crystal & space group & case & functional & remark & net spin magnetic moment per cell [Bohr magnetons] & maximum local spin moment [Bohr magnetons] \\
\hline
Na$_{2}$ZnS$_{2}$ & Ibam, no. 72 & neutral V$_{\mathrm{Zn}}$, simulation box of 30 atoms & DFT (PBE) & doubtful: the moment doesn't fit the electron count, so bands are partly filled on this k-mesh & 1.609 & 0.177 \\
cubic scandium(III) nitride & - & vanadium on the Sc site, 1 out of 16 & DFT (PBEsol) & - & 0.344 & 0.286 \\